Within r2SCAN+rVV10, polar orthorhombic ZrO2 (space group 29) with cation-site Pb at 3.12% and compensating O vacancies on 1.56% of the O sublattice (all stresses relaxed to zero, one SQS model Zr31PbO63, homogeneous (not domain-wall) switching with polar and spacer layers swapped) is found to have a mean travel of the anions relative to the cations of 0.545 Å and an effective charge of an anion over its travel of -1.97 e.
Within optB88-vdW//rev-vdW-DF2, H2O* on the Si-terminated RhSi(011) surface (MnP structure type, axes b < a < c) (remark: the same calculation in rev-vdW-DF2 missed its lab check) is found to have an adsorption energy (negative if bound) of -0.63 eV.
Within r2SCAN, Cu migration by the vacancy mechanism in CaF2 in Fm-3m (path: the lowest for long-range travel, on Ca's site, paired with a vacancy of Ca, charge -2) (remark: a rival form or path lies close; the supercell may bias an open shell's anisotropy; not checked against measurements) is found to have a lowest principal value of the saddle's elastic dipole less the ground state's orientation average (positive if it expands the crystal) of -1.8 eV, a middle principal value of the saddle's elastic dipole less the ground state's orientation average (positive if it expands the crystal) of 5.3 eV and a highest principal value of the saddle's elastic dipole less the ground state's orientation average (positive if it expands the crystal) of 13.7 eV.
Within r2SCAN+rVV10, the reaction HfCl4 → HfCl3* + Cl* at a full inhibitor layer of acetylacetone (enol) (bound by Hacac → C5H7O2* + ½ H2; 3.4 per nm²), less one molecule per cell, on bare TiN(100) (1.78 nm² cell) (remark: not checked against measurements; the top may be a constrained point on the way into the layer) is found to have a transition-state energy (relative to the separated reactants) of -1.12 eV and a shift of the transition-state energy by the inhibitor (inhibited less uninhibited surface, each at its best site) of 0.93 eV.